{"formula": "ordered PtSe₁.₅Te₀.₅", "case": "V_Pt⁰ defect (next to 4 Se and 2 Te) in a sheet, simulation box of 24 atoms", "xc": "DFT (LDA)", "remark": "doubtful", "work function [eV]": 5.36}
{"formula": "rock-salt scandium monoselenide(110) surface", "sg": "Fm3̄m, No. 225", "case": "21.0 Å thick film", "xc": "r2SCAN+D3(BJ)", "work function [eV]": 3.05}
{"formula": "La-Cu-In compound LaCuIn", "sg": "P6̄2m, No. 189", "case": "(101̄0) surface plane, 12.9 Å thick film", "xc": "BEEF-vdW", "work function [eV]": 3.04}
{"formula": "Ca6Sn2O", "sg": "P-3m1", "case": "(10-11) surface, 12.3 Å film", "xc": "DFT (LDA)", "work function [eV]": 3.14}
{"formula": "Zr₆NO₂(001) surface", "sg": "Pnnm, No. 58", "case": "19.4 Å thick film", "xc": "vdW-DF2", "work function [eV]": 3.46}
{"formula": "Au-Ag-In compound AuAgIn₄", "sg": "P4/mmm, No. 123", "case": "(101) surface plane, 11.3 Å thick film", "xc": "r2SCAN+SOC", "work function [eV]": 4.14}
{"formula": "MgPt₂Si₂ (magnesium platinum silicide)", "sg": "C2/m, No. 12", "case": "(010) surface plane, 13.7 Å thick film", "xc": "EV93", "work function [eV]": 3.90}
{"formula": "Sr-Ca-Ag compound SrCaAg", "sg": "I4mm, No. 107", "case": "(100) surface plane, 9.5 Å thick film", "xc": "DFT-r2SCAN", "work function [eV]": 3.04}
{"formula": "Zr₂AlN (zirconium aluminum nitride)", "sg": "R3̄m, No. 166", "case": "(112̄0) surface plane, 4.8 Å thick film", "xc": "optPBE-vdW", "work function [eV]": 3.59}
{"formula": "Sc₂RuGeSi(010) surface", "sg": "C2/m, No. 12", "case": "8.1 Å thick film", "xc": "HISS", "work function [eV]": 4.11}
{"formula": "Fe-Rh-Al compound FeRh₂Al₈", "sg": "Immm, No. 71", "case": "(001) surface plane, 10.7 Å thick film", "xc": "DFT-r2SCAN", "remark": "not the ground state; doubtful: the k-mesh, or the interpolation on it, may be too coarse", "work function [eV]": 4.60}
{"formula": "Hf3Rh2NiGa3", "sg": "P-62m", "case": "(10-10) surface, 6.1 Å film", "xc": "SOGGA", "work function [eV]": 4.00}